DFT results

With r2SCAN, we obtain for CaPtBN in P4/nmm (remark: without LO-TO splitting) a highest optical phonon frequency at Γ of 1311 cm-1.